First-principles data

r2SCAN+rVV10 predicts that a rearranged form of bare monoclinic HfO2(001), after adsorbing 8.5 HBr per nm² (1.05 nm² cell) (remark: a rebuilt layer, which a real surface needn't reach; from a provisional projection) has a mean Br-Hf ICOHP for added Br bonded to 1 Hf of -4.27 eV and a mean ICOBI per Br–Hf bond, added Br with 1 Hf neighbours of 0.82.